Computed values

Mg2Ni4Si3 in Cmce was studied in r²SCAN, where its imaginary part of the interband dielectric function at 0.5 eV equals 108, its imaginary part of the interband dielectric function at 0.75 eV equals 55, its imaginary part of the interband dielectric function at 1 eV equals 41, its imaginary part of the interband dielectric function at 1.25 eV equals 30, its imaginary part of the interband dielectric function at 1.5 eV equals 24 and its imaginary part of the interband dielectric function at 2 eV equals 16.